HSE06 ΔSCF on r2SCAN+rVV10 geometries predicts that an N atom (in C6H18N3Ti; bonded to 2 C and Ti; accepting an H bond from O; one of 3 alike) of the adsorbed product of the step O-H* + Ti(NMe2)4 → O-Ti(NMe2)3* + HNMe2 on OH/H-terminated Ge(100)-(2×1) (one of each per dimer, all OH on the same side of the dimer row) (surface coverage 0.78 nm⁻²) (remark: not checked against measurements; the product may have lower forms) has a core-level N 1s binding-energy shift (relative to N bonded to 2 C and Ti in gaseous Ti(NMe2)4) of -0.38 eV.

r2SCAN ΔSCF on r2SCAN+rVV10 geometries gives an N atom (in H8NSi3; bonded to 3 Si) of reacted trisilylamine (split into FH8NSi3 (with F from the slab, with no bond to the surface) and H (on Si)) on F-terminated Si(100)-(2×1) (one F per dimer atom) (surface coverage 0.85 nm⁻²) (remark: not checked against measurements; other products may be lower) a core-level N 1s binding-energy shift (relative to N bonded to 3 Si in gaseous SiH3(NSi2H6)) of -0.18 eV, an initial-state part of the N 1s shift (relative to N bonded to 3 Si in gaseous SiH3(NSi2H6)) of 0.99 eV and a final-state (screening) part of the N 1s shift (relative to N bonded to 3 Si in gaseous SiH3(NSi2H6)) of -1.17 eV.